{"formula": "TiCr2", "sg": "Fd-3m", "xc": "WC", "density of states N(E) averaged over approximately EF ± 0.4 eV [states/eV per atom]": 0.670}
{"formula": "FeMnSi2", "sg": "P2_1", "case": "neutral Si-on-Fe antisite (Si_{Fe}), 32 atoms per supercell", "xc": "DFT (r2SCAN)", "remark": "doubtful", "density of states N(E) averaged over approximately EF ± 0.4 eV [states/eV per atom]": 0.453, "spin polarisation in the vicinity of the Fermi level [%]": -22.77, "M_tot per cell [μ_B]": 16.14, "largest atomic spin magnetic moment [μ_B]": 2.485}